Simulation summary

crystal, space group, functional, bulk elastic modulus [GPa]
Cd6SeSTe4, Cm, PET-OMat-S (machine-learned potential), 38
BaSrZrTiO6, F-43m, rigid-ion Morse (force field), 171
ZnCdS2, P-4m2, PBEsol+D3(BJ), 71
La6In2CO, P4/mmm, MACE-MPA-0 (machine-learned potential), 58
Zn2PBr, P3m1, PBEsol+D3(BJ), 47
MgPbSeTe, R3m, DFT (LDA), 56
K4ZnPAs, R3m, MACE-MPA-0 (machine-learned potential), 15
Hg4SeS3, P-43m, DFT (LDA), 64
CsKMnH6, F-43m, DFT (PBEsol), 15
HfZrCl8, P2, optB88-vdW, 17
Ag2ZnSnO4, C2/m, DFT (PBE), 109
K2RbAu3Sb2, R3m, PET-MAD-S 1.6 (machine-learned potential), 23